First-principles data

| Crystal | Symmetry | Functional | Computed electronic band gap of a single layer [eV] |
|---|---|---|---|
| CaAu2F12 | C2 | HSE06 | 4.43 |